Calculated properties

| compound | theory | remark | reaction enthalpy at 298 K [kJ mol⁻¹] |
|---|---|---|---|
| the gas-phase reaction Ti(NEtMe)4 + HF → TiF(NEtMe)3 + HNEtMe | ωB97M(2)//PBE0-D3(BJ) | not checked against measurements | -114.0 |